cubic TiO2 (space group Im-3m, cubic) by PBE → ΔE_f -3.02 eV atom⁻¹ [expt.: TiO2 (phase not stated): formation enthalpy -944.1 kJ/mol (298 K)]
Nb2V2O7F5 (space group P1) by r²SCAN+rVV10 → ΔE_f -2.94 eV atom⁻¹
orthorhombic Pd3FeV2 (space group Cmmm, orthorhombic) by r2SCAN → ΔE_f -0.23 eV atom⁻¹
tetragonal MoBa2O4 (space group I4/mmm, tetragonal) by r2SCAN → ΔE_f -2.71 eV atom⁻¹